Calculated properties

Within HSE06, a magnesium–oxygen defect pair (Mg_C–O_C) in diamond (carbon) (charge +2, spin 1, about C3v symmetry, nucleus: C with 4 C at 1.52 to 1.55 Å, 2.32 Å from the atom with the most spin, mean of 3 alike) is found to have a carbon-13 contact hyperfine coupling of 12.1 MHz, a b(¹³C) (where A∥ = a + 2b) of 2.58 MHz, a Voronoi spin population of the atom of 0.037 electrons, a local s-channel spin population (PAW-sphere projection) of 0.004 electrons and a local p-channel spin population (PAW-sphere projection) of 0.025 electrons.